First-principles data

## YZnGe (P63/mmc)
DFT-r2SCAN results
spin polarization P of the electric current (P < 0 for minority spin): 0.00 %
minimum plasma frequency over all directions: 1.81 eV
maximum plasma frequency over all directions: 2.95 eV
resistivity scaling figure of merit ρ0 × λ: 41.0 10⁻¹⁶ Ω m²
ρλ along the best axis: 33.0 10⁻¹⁶ Ω m²
resistivity times electron mean free path along the axis where the product is largest: 79.5 10⁻¹⁶ Ω m²

## CdI2-type titanium ditelluride
r2SCAN+D4 results
ωp,mid/ωp,max (principal values): 1
solar-weighted absorptance of a planar surface: 56 %

## CaNiIn4 (Cmcm)
phonons alone in r2SCAN, at 300 K results
r2SCAN electron mean free path at 300 K, including any spin-orbit correction: 12.1 nm
resistivity due to phonon scattering at 300 K, calculated with the r2SCAN functional and any correction for spin-orbit interaction: 13.91 micro-ohm cm

## Sr3Ta2O7 (I4/mmm)
r2SCAN, for the best-conducting or the mean polarisation results
lowest plasmon resonance energy (max-conductivity or avg. polarization): 2.25 eV

## B20 iron germanide (P213), (111) surface plane
DFT-r2SCAN results
E_surf: 1.27 J/m²

## Li2VF6 (P42/mnm)
DFT-r2SCAN results
ρ: 3.19 g/cm³
signed distance to the hull of all other phases (positive above): -37 meV/atom
cohesive energy per atom: 4.65 eV per atom

## Ca6Bi3O (Cc)
r2SCAN+rVV10 results
remark: the magnetic order is undecided
max. atomic moment: 0.05 μ_B
saturation magnetisation μ_0M_s: 0.03 T
abs((N_↑ − N_↓)/(N_↑ + N_↓)) at EF: 56 %

## CdZnSe2 (P-4m2)
G0W0@r2SCAN (with r2SCAN's spin-orbit coupling added) results
theoretical lowest direct energy gap at the G0W0 level including spin–orbit interaction: 1.95 eV
theoretical direct QP gap minus fundamental QP gap (G_0W_0, SOC included): 0.00 eV